Simulation summary

At the r2SCAN meta-GGA level, Mo2B (dimolybdenum boride) (I4/m) shows a formation energy of -0.34 eV per atom. In the lab, Mo2B (tetragonal, I4/mcm) shows a formation enthalpy of -106.8 kJ/mol.

According to r2SCAN meta-GGA, Th6Mn23-type Fe23Zr6 has a formation energy of -0.13 eV per atom.

At the r2SCAN meta-GGA level, Y4Si3H4Br4F10 (P-1) shows a formation energy of -2.65 eV per atom.

At the r2SCAN meta-GGA level, Ru2Ba7O12 (P21212) shows a formation energy of -2.40 eV per atom.